{"compound": "NbMo3S7Se", "space_group": "P3m1", "system": "P substituting for S (site 6 of 7), 1 in 21", "method": "PBE+D3(BJ)", "substitution energy [eV]": 2.18}
{"compound": "InGaAlAs3", "space_group": "Imm2", "system": "(010) surface, 10.4 Å film", "method": "DFT (PBE)", "electron affinity [eV]": 4.15}
{"compound": "ZrHfO4", "space_group": "Pc", "method": "DFT-LDA", "volume [Å³/atom]": 11.2}
{"compound": "Cd", "space_group": "I4/mmm", "system": "(001) surface, 13.1 Å film", "method": "DFT-LDA", "density of states within about 0.2 eV of the Fermi level [states/eV per atom]": 0.461}
{"compound": "RhTaO4 (110) surface", "space_group": "I41md", "system": "9.5 Å film", "method": "HSE06@PBE", "calculated band gap [eV]": 2.18}
{"compound": "LuB2", "system": "thin (11-20)-oriented layer, about 10 Å thick, with Sc for the outermost Lu", "method": "DFT-LDA", "density of states within about 0.2 eV of the Fermi level [states/eV per atom]": 0.464}
{"compound": "MoVS4", "space_group": "Pmma", "method": "PBE+D3(BJ)", "remark": "doubtful", "density of states within about 0.4 eV of the Fermi level [states/eV per atom]": 0.465}
{"compound": "NbWO4", "space_group": "P-421m", "method": "WC", "density of states within about 0.4 eV of the Fermi level [states/eV per atom]": 0.383}